DFT results

Compound, Space group, Case, Functional, Result
Hf4InGaN2, P-6m2, "(11-20) surface, 6.4 Å film", HSE, work function 3.36 eV
KBaHgSb (potassium barium mercury antimonide), No. 216, "(110) facet, slab thickness = 11.6 Å", r2SCAN+rVV10, specific surface energy 0.48 J/m2